Computed values

[LAK on r²SCAN geometries] a-In–Ga–Zn–O with cation ratio In:Ga:Zn = 2:1:2, O atom (bonded to 2 In, 1 Ga and 1 Zn; 3.42 Å from the defect) at interstitial H (charge -1; as H on metal; nearest metals Zn at 1.6 Å, In at 1.9 Å, Ga at 3.4 Å, Zn at 3.5 Å and Zn at 3.5 Å) (remark: such values missed their lab check; a learned potential made the glass; usually not the lowest form at this charge; the sign means little, as η is near 1): ¹⁷O quadrupolar coupling constant C_Q = -1.84 MHz
[RPBE-D3(0) on r²SCAN+rVV10 geometries] one H2O molecule on free-standing graphene with a six-atom hole (one ring), in its physisorption well (remark: the molecule can also react with the sheet): μ_anti,max (PAW sphere) = 0.52 μ_B, magnitude of the largest atomic moment in its PAW sphere = 0.52 μ_B
[HSE06] wurtzite GaN in P63mc, Pt on Ga's site, charge +2, spin 1/2, about Cs symmetry: spin population summed over all Ga atoms = 0.03 electrons, spin population summed over all N atoms = 0.56 electrons, spin population summed over all Pt atoms = 0.41 electrons
[r²SCAN-D4//ωB97X-D3(BJ)] the product complex of the gas-phase abstraction WBr5 + GeH3 → WBr4 + GeH3Br, triplet (remark: not checked against measurements; strong spin-orbit coupling is left out): enthalpy minus the summed enthalpies of the isolated reactants, all at 298 K = -170.6 kJ mol⁻¹
[HSE06] rutile TiO₂ in P4₂/mnm, #136, molybdenum incorporated on the titanium sublattice (MoTi), charge +1, spin 1/2, about Cs symmetry, nucleus: Ti with 6 O at 1.94 to 2.01 Å, 3.6 Å from the atom with the most spin, mean of 2 alike (remark: its structure isn't quite that of the measured centre): local spin population from Voronoi analysis = 0.012 electrons, spin-up minus spin-down s occupation in the atom's PAW sphere = 0.001 electrons, p-projected spin magnetization within the atom's PAW sphere = 0.001 electrons, d-orbital spin population in the atom's PAW sphere = 0.011 electrons
[G0W0@ωB97X-D3(BJ)//ωB97X-D3(BJ)] gaseous GeCl2Br2, name: dibromodichlorogermane (remark: not checked against measurements): ionization energy of occupied level 10, counted from the highest, degenerate levels grouped = 24.9 eV, ionization energy of occupied level 11, counted from the highest, degenerate levels grouped = 25.6 eV, ionization energy of occupied level 12, counted from the highest, degenerate levels grouped = 26.5 eV
[optB86b-vdW] ZrSSe (Se-Zr-S from the bottom) on SnS₂ bilayer with the top layer displaced halfway from the AbC AbC toward the AbC BcA stacking, stacking written from the bottom layer up, anion sites capitalized, lattice mismatch fully accommodated by strain (remark: not checked against measurements; sensitive to the choice of valence shells): stacking energy relative to AbC AbC = 26.82 meV per unit cell, interlayer separation measured between the facing planes of atoms = 3.103 Å
[HSE06] diamond cubic Si in Fd3̄m, #227, platinum-lithium pair (Pt_{Si}–Liᵢ), total magnetic moment 0 μB for q = +1 and 1 μB for q = 0 (remark: the spin is unsure; such energies were too low in their lab check): vertical optical emission energy, conduction band to defect, charge +1 before capture = 0.54 eV, vertical optical ionization energy, electron to the conduction band, initial charge state 0 = 0.74 eV, classical (Franck-Condon) emission energy for radiative hole capture at charge 0 = 0.40 eV, vertical photoionization energy for hole emission from charge state +1 = 0.60 eV